According to r2SCAN+U, PbFeF7 (P21) has a D_calc of 5.61 g/cm3 and a decomposition energy ΔEd (compound minus competing phases) of 25 meV per atom. According to r2SCAN, Ba₇Cu₃H₁₇ (barium copper hydride) (P6₃mc) has a D_calc of 4.34 g/cm3, a decomposition energy ΔEd (compound minus competing phases) of 0 meV per atom and an E_coh of 2.95 eV/atom. According to PBE, GdTa₂B₆ (gadolinium tantalum boride) (P6/mmm) has a D_calc of 10.71 g/cm3, a decomposition energy ΔEd (compound minus competing phases) of -2 meV per atom, an E_coh of 7.09 eV/atom and a total DOS at the Fermi energy of 0.25 per eV per atom. According to BEEF-vdW, SrNi₂As₂ (strontium nickel arsenide) (I4/mmm) has a D_calc of 6.34 g/cm3 and a total DOS at the Fermi energy of 0.65 per eV per atom.